DFT results

## a-In–Ga–Zn–O with cation ratio In:Ga:Zn = 3:1:2, In atom (bonded to 5 O; 2.57 Å from the defect) at interstitial H (charge +1; as a hydroxyl; nearest metals Zn at 2.3 Å, Zn at 2.3 Å, In at 2.6 Å, In at 2.9 Å and In at 3.0 Å)
HSE06 on r²SCAN geometries results
remark: such values missed their lab check, which had only other elements; a learned potential made the glass
indium-115 quadrupolar coupling C_Q: 272 MHz

## low-density a-InGaZnO4 (ρ = 5.53 g/cm³), In atom (bonded to 5 O; 3.45 Å from the defect) at interstitial H (charge -1; as H on metal; nearest metals Ga at 1.5 Å, Ga at 2.5 Å, Zn at 2.8 Å, Ga at 3.3 Å and Ga at 3.4 Å)
r²SCAN results
remark: such values missed their lab check, which had only other elements; a learned potential made the glass; usually not the lowest form at this charge; includes a lasting rearrangement of the glass
indium-115 quadrupolar coupling C_Q: 225 MHz
η_Q: 0.84

## amorphous In-Ga oxide (In:Ga = 1:1), In atom (bonded to 5 O and 1 H; to 6 O without the defect; 2.21 Å from the defect) at an O vacancy holding two H (charge 0; as two H on metals; the missing O was bonded to 2 In and 1 Ga; nearest metals Ga at 1.9 Å, In at 2.1 Å, In at 2.2 Å, Ga at 3.6 Å and In at 3.7 Å)
HSE06 on r²SCAN geometries results
remark: such values missed their lab check, which had only other elements; a learned potential made the glass
indium-115 quadrupolar coupling C_Q: 124 MHz

## a-In–Ga–Zn–O with cation ratio In:Ga:Zn = 2:2:1, In atom (bonded to 6 O at 2.07 to 2.31 Å), defect-free, melt-quenched sample 2
HSE06 on r²SCAN geometries results
remark: such values missed their lab check, which had only other elements; a learned potential made the glass
indium-115 quadrupolar coupling C_Q: 160 MHz

## a-In–Ga–Zn–O with cation ratio In:Ga:Zn = 5:1:3, In atom (bonded to 6 O at 2.05 to 2.56 Å), defect-free, melt-quenched sample 2
LAK on r²SCAN geometries results
remark: such values missed their lab check, which had only other elements; a learned potential made the glass
indium-115 quadrupolar coupling C_Q: -193 MHz

## a-In–Ga–Zn–O with cation ratio In:Ga:Zn = 4:2:3, In atom (bonded to 6 O at 2.08 to 2.42 Å), defect-free, melt-quenched sample 6
LAK on r²SCAN geometries results
remark: such values missed their lab check, which had only other elements; a learned potential made the glass
indium-115 quadrupolar coupling C_Q: -136 MHz

## amorphous In-Ga-Zn oxide (In:Ga:Zn = 2:1:1), In atom (bonded to 4 O; to 5 O without the defect; 2.68 Å from the defect) at an O vacancy holding one H (charge +1; as H on metal; the missing O was bonded to 4 In; nearest metals In at 2.0 Å, In at 2.3 Å, In at 2.5 Å, In at 2.7 Å and In at 3.6 Å)
LAK on r²SCAN geometries results
remark: such values missed their lab check, which had only other elements; a learned potential made the glass
indium-115 quadrupolar coupling C_Q: -265 MHz

## a-In–Ga–Zn–O with cation ratio In:Ga:Zn = 10:1:1, In atom (bonded to 5 O; to 4 O without the defect; 3.21 Å from the defect) at an O vacancy holding one H (charge +1; as H on metal; the missing O was bonded to 3 In; nearest metals In at 1.8 Å, In at 2.2 Å, In at 2.3 Å, In at 3.2 Å and In at 3.6 Å)
LAK on r²SCAN geometries results
remark: such values missed their lab check, which had only other elements; a learned potential made the glass
indium-115 quadrupolar coupling C_Q: 233 MHz

## amorphous In-Ga oxide (In:Ga = 3:1), In atom (bonded to 6 O at 2.04 to 2.47 Å), defect-free, quenched sample 2
r²SCAN results
remark: such values missed their lab check, which had only other elements; a learned potential made the glass
indium-115 quadrupolar coupling C_Q: 319 MHz
η_Q: 0.07

## a-In–Ga–Zn–O with cation ratio In:Ga:Zn = 4:1:1, In atom (neighbours O at 2.07, 2.11, 2.13, 2.19 and 2.27 Å; nearest metal In at 3.13 Å; 3.12 Å from the defect) at interstitial H (charge +1; as a hydroxyl; nearest metals In at 2.7 Å, In at 2.8 Å, In at 2.9 Å, In at 3.0 Å and In at 3.1 Å)
HSE06 on r²SCAN geometries results
remark: such values missed their lab check, which had only other elements; a learned potential made the glass; includes a lasting rearrangement of the glass
indium-115 quadrupolar coupling C_Q: 311 MHz
η_Q: 0.66

## a-InZnO (In:Zn = 5:1), In atom (bonded to 6 O; 2.56 Å from the defect) at interstitial H (charge -1; as a hydroxyl; nearest metals In at 2.4 Å, In at 2.6 Å, In at 2.6 Å, In at 2.9 Å and In at 3.0 Å)
HSE06 on r²SCAN geometries results
remark: such values missed their lab check, which had only other elements; a learned potential made the glass; it may ionize in a larger cell; metals trap two of the electrons, and in HSE06 such forms are almost never as stable as charge +1; includes a lasting rearrangement of the glass; the sign means little, as η is near 1
indium-115 quadrupolar coupling C_Q: 181 MHz

## a-In–Ga–Zn–O with cation ratio In:Ga:Zn = 1:1:4, In atom (bonded to 6 O; 3.75 Å from the defect) at an O vacancy (charge +2; the missing O was bonded to 1 In and 3 Zn; nearest metals Zn at 1.9 Å, Zn at 2.1 Å, In at 2.2 Å, Zn at 2.5 Å and Zn at 3.6 Å)
LAK on r²SCAN geometries results
remark: such values missed their lab check, which had only other elements; a learned potential made the glass
indium-115 quadrupolar coupling C_Q: -112 MHz

## a-In–Ga–Zn–O with cation ratio In:Ga:Zn = 1:1:2, In atom (bonded to 5 O at 2.07 to 2.38 Å), defect-free, melt-quenched sample 3
HSE06 on r²SCAN geometries results
remark: such values missed their lab check, which had only other elements; a learned potential made the glass
indium-115 quadrupolar coupling C_Q: 198 MHz

## a-In–Ga–Zn–O with cation ratio In:Ga:Zn = 3:1:1, In atom (bonded to 6 O at 2.08 to 2.54 Å), defect-free, melt-quenched sample 3
HSE06 on r²SCAN geometries results
remark: such values missed their lab check, which had only other elements; a learned potential made the glass
indium-115 quadrupolar coupling C_Q: -211 MHz

## a-In2O3, In atom (bonded to 6 O at 2.04 to 2.39 Å), defect-free, melt-quenched sample 1
HSE06 on r²SCAN geometries results
remark: such values missed their lab check, which had only other elements; a learned potential made the glass; the sign means little, as η is near 1
indium-115 quadrupolar coupling C_Q: 286 MHz

## a-InZnO (In:Zn = 1:3), In atom (bonded to 5 O; 3.37 Å from the defect) at an O vacancy (charge +2; the missing O was bonded to 1 In and 3 Zn; nearest metals Zn at 2.1 Å, In at 2.2 Å, Zn at 2.3 Å, Zn at 2.4 Å and In at 3.4 Å)
LAK on r²SCAN geometries results
remark: such values missed their lab check, which had only other elements; a learned potential made the glass; includes a lasting rearrangement of the glass
indium-115 quadrupolar coupling C_Q: -99 MHz

## a-In–Ga–Zn–O with cation ratio In:Ga:Zn = 1:4:1, In atom (with a share of the trapped electrons; neighbours O at 2.13, 2.25, 2.43 and 2.45 Å; nearest metal Zn at 2.62 Å; 3.02 Å from the defect) at interstitial H (charge -1; as a hydroxyl; nearest metals Ga at 2.4 Å, Zn at 2.5 Å, Zn at 2.5 Å, Ga at 2.8 Å and In at 3.0 Å)
r²SCAN results
remark: such values missed their lab check, which had only other elements; a learned potential made the glass; it may ionize in a larger cell; metals trap two of the electrons, and in HSE06 such forms are almost never as stable as charge +1
indium-115 quadrupolar coupling C_Q: -359 MHz
η_Q: 0.32